Calculated properties

compound, space group, case, method, remark, result
LiNdO2, P4/mmm, -, r2SCAN meta-GGA, 4f moments left out, net moment 0.00 μB per atom
hexagonal Cu4InMn, P6_3mc, -, r2SCAN meta-GGA, -, volume 13.7 Å³ per atom
hexagonal BCs3O3, P6_3/mmc, -, DFT (PBE), -, energy of formation -1.82 eV per atom
triclinic I6Pb2Pt, P-1, -, r²SCAN+rVV10, -, density 6.57 g/cm³; energy above competing phases 24 meV/atom; cohesive energy 2.86 eV/atom
wolframite NiO4W, -, bands: r2scan, r2SCAN meta-GGA, -, width W of the frontier d bands 1.08 eV; strongest hopping in the frontier d bands 0.125 eV; spread of the frontier d orbitals' levels 0.01 eV
tetragonal BeCu2SiTe4, P-42m, -, r2SCAN meta-GGA, -, density 5.58 g/cm³; cohesive energy 3.35 eV/atom; states at Fermi level 0.044 per eV per atom
tetragonal HgK2O2, I4/mmm, -, r2SCAN meta-GGA, -, density 4.86 g/cm³; energy above competing phases -224 meV/atom; cohesive energy 2.77 eV/atom
tetragonal BiBrO2Pb, P4/mmm, "gap: HSE06, wavelength: 589, thickness: 500", "r²SCAN+rVV10 with independent particles and HSE06's gap, at long wavelengths", -, long-wave refractive index by independent particles 2.39; long-wave birefringence by independent particles 0.116
monoclinic AlCo2Pr2, C2/c, -, DFT (PBE), 4f moments left out, net moment 0.00 μB per atom
monoclinic Fe2K3O7P, Cm, -, DFT (PBE), -, computed band gap 1.64 eV
rhombohedral AlNiRh3Si3, R3, -, r2SCAN meta-GGA, -, net moment 0.00 μB per atom
K4CdZnS4, I222, -, G0W0 with the Bethe-Salpeter equation (from r²SCAN), -, computed optical gap by G0W0 and the Bethe-Salpeter equation 3.91 eV; energy of the lowest direct exciton by G0W0 and the Bethe-Salpeter equation 3.91 eV; computed binding energy of the exciton that the optical gap counts 0.36 eV